* capacitor at V = 0 (film: wurtzite Zn0.67Mg0.33O (0001), both electrodes: TiC (111) with C termination), 8 cation planes thick, ordered alloy with zigzag chains of the rarer cation, rock-salt TiC strained to fit the film, single domain, at the interface that the polarization points away from: r²SCAN+rVV10 (remark: not checked against measurements; the electrode is strained by up to 6.1%; an electrode reconstructed; an interface reacted; the film reconstructed here) areal density of contacts from the film's Zn to the electrode's Ti 3.7 per nm², shortest length of contacts from the film's Zn to the electrode's Ti 2.80 Å, mean length of contacts from the film's Zn to the electrode's Ti 2.80 Å